* Sr(OH)2(001) [Pnma], OH termination above H, O and Sr: r2SCAN meta-GGA E − E_VBM of occupied surface states 0.62 eV, lowest empty surface level below the bottom of the conduction band 0.17 eV, azimuthally averaged tensile surface stress 0.1 N/m
* CdAsP(011) [I212121], half a plane of Cd termination above As, from the bulk band edges: HSE06 hybrid DFT E_vac − E_VBM 4.33 eV
* barium magnesium fluoride (Ba2Mg3F10) [C2/m], aluminum dopant on a magnesium site, Wyckoff position 4i (0.32, 0, 0.98): HSE06 hybrid DFT (+/-) defect level above the top of the valence band 8.40 eV, (+/-) defect level below the bottom of the conduction band 1.08 eV
* zinc oxide (ZnO), vacancy-mediated indium diffusion on the zinc sublattice, wurtzite, q=-1: r2SCAN meta-GGA (remark: this method missed its lab check) (0 0 1) in-plane migration barrier 1.16 eV
* Sb2Se2S [R-3m], vacancy-mediated sulfur self-diffusion, ion charge: -2, path: the easiest: r2SCAN+rVV10 on a learned potential's paths diffusion energy barrier 0.98 eV
* Mg2OSe [Pmmn], oxygen vacancy: r2SCAN with HSE06 band edges (remark: further charges may be stable) ZPL for capture of a valence-band hole (initial charge state 0) 1.85 eV, reorganization energy for hole capture by the q = 0 defect 0.85 eV, mean energy of the phonons coupled to hole capture by a centre of charge 0 44 meV, lower limit of the Huang-Rhys parameter for hole capture at q = 0 19.3, classical nonradiative hole-trapping barrier (defect charge 0 before capture) 0.30 eV, photoluminescence peak energy for radiative recombination of a valence-band hole with the defect in charge state 0 1.00 eV
* niobium iron phosphide (Nb4FeP) [P4/mcc], (001) facet, half a plane of FeP termination above 4 Nb: r2SCAN meta-GGA electron work function 4.20 eV
* tetragonal SrSnO3 [I4/mcm], antimony dopant on a tin site, growth conditions giving the lowest defect formation energy: r2SCAN with HSE06 band edges defect formation energy at mid-gap -1.24 eV
* Hf3TiO8 [I-42m]: r2SCAN with HSE06 band edges (remark: only lower bounds) p-type pinning energy E_pin(p) − E_VBM 1.83 eV, depth of the n-type pinning level below EC 0.77 eV
* Ba3Bi2(PO4)4(100) [C2/c], Ba termination above O, from the bulk band edges: r2SCAN meta-GGA E_vac − E_VBM 5.89 eV
* ScPSe3S [P-1], Mg on Sc's site: DD-RSH-CAM (remark: further charges may be stable) (0/-) defect level above the top of the valence band 0.74 eV, (0/-) defect level below the bottom of the conduction band 1.61 eV
* intermetallic Sr2Sn(101) [Pnma], Sr termination above Sn, from the bulk band edges: HSE06 hybrid DFT electron affinity χ 2.48 eV